First-principles data

Q: What does r2SCAN+rVV10 give for Rb₄Pa₃USe₈ (No. 166)?
A: The average Bader charge of Rb is 0.77 e, the average Bader charge of Pa is 1.88 e, the average Bader charge of U is 1.77 e and the average Bader charge of Se is -1.31 e.

Q: What does r2SCAN+rVV10 give for C14H14O3 (P21)?
A: The mean Bader basin volume V$_{Bader}$ of C is 9.6 Å3, the mean Bader basin volume V$_{Bader}$ of H is 6.0 Å3 and the mean Bader basin volume V$_{Bader}$ of O is 17.0 Å3.

Q: What does r2SCAN+U give for manganese gallium protactinium oxide (MnGaPaO$_{5}$) (C2/c)?
A: The atomic volume is 11.8 A^3/atom.

Task: estimate the DFT (r2SCAN) result for Y3Co3Zn (Cmcm) (remark: metallic, and in good metals electrons carry most of the heat).
Answer: B/G ratio 2.81, longitudinal sound velocity 4.41 km/s, S-wave velocity V$_{S}$ 2.17 km/s, mean sound speed 2.43 km/s, Debye temperature 271 K and minimum lattice thermal conductivity κ$_{min}$ 0.68 W m⁻¹ K⁻¹

Task: estimate the r2SCAN+rVV10 result for Sr2Au2Bi (Immm).
Answer: unscreened Drude plasma frequency ħω_p 4.54 eV, smallest principal value of unscreened ħω_p 3.06 eV, lowest-energy plasmon 9.05 eV, absorptance averaged over the solar spectrum in the opaque limit 48 %, luminous transmittance of a 10 nm thick film 23 % and spectral width of the hyperbolic regime 0.00 eV

Q: What does hybrid DFT (HSE06) give for actinium plutonium telluride (Ac$_{2}$PuTe$_{3}$) (Immm)?
A: The calculated energy gap is 0.00 eV.

Q: What does DFT (r2SCAN) give for Ba$_{2}$LaO$_{6}$Te (C2/m)?
A: The tellurium site moment is 0.08 Bohr magnetons.

Q: What does DFT (r2SCAN) give for rubidium cadmium oxide (Rb$_{2}$CdO$_{2}$) (Pbcn)?
A: The conduction-band effective mass is 0.39 m₀.

Q: What does r2SCAN+rVV10 give for nickel bismuth telluride (NiBi$_{3}$Te) (P2$_{1}$/m)?
A: The atomic volume is 28.1 A^3/atom.

Task: estimate the DFT (r2SCAN) result for LiYbCu2P2 (P-3m1).
Answer: volume scaling exponent of the magnetic moment 0.14 and incompressibility K 89.1 GPa

Q: What does r2SCAN+rVV10 give for beryllium cadmium tin arsenide (BeCdSn$_{2}$As$_{4}$) (I$\bar{4}$)?
A: The modulus of elasticity in shear is 34.0 GPa, the elastic modulus (E) is 86.6 GPa, the ν is 0.27, the mass density is 5.51 g/cm3, the incompressibility K is 63.6 GPa and the elastic anisotropy index Aᵁ is 0.55.

Task: estimate the DFT (r2SCAN) result for CuMg2(AsO4)2 (P-1).
Answer: modulus of elasticity in shear 42.8 GPa, elastic modulus (E) 109 GPa, ν 0.27, mass density 4.17 g/cm3, incompressibility K 70.8 GPa and elastic anisotropy index Aᵁ 1.4